DFT results

DD-PBE0 on HSE06 geometries run on diamond cubic silicon, substitutional Al impurity complexed with a Cr interstitial defect (Al_{Si}–Cr_{i}), charge +1, spin 2, about Cs symmetry, nucleus: Cr with 1 Al at 2.48 Å and 9 Si at 2.53 to 2.83 Å, part of the defect and with the most spin (remark: transition-metal guests' couplings missed their lab check; the orbital term is left out, and may be large) finished: isotropic ⁵³Cr hyperfine coupling a = 15.7 MHz, axial ⁵³Cr hyperfine coupling b (A∥ = a + 2b) = -2.81 MHz
PBEsol on HSE06 geometries run on 4H-silicon carbide, Cr on the Si site (Cr_{Si}), 4H polytype, charge -1, spin 3/2, on the quasi-cubic site of Si, about Cs symmetry, nucleus: Cr with 4 C at 2.00 to 2.03 Å, part of the defect and with the most spin (remark: transition-metal guests' couplings missed their lab check; the orbital term is left out, and may be large) finished: isotropic ⁵³Cr hyperfine coupling a = 14.8 MHz, axial ⁵³Cr hyperfine coupling b (A∥ = a + 2b) = -3.49 MHz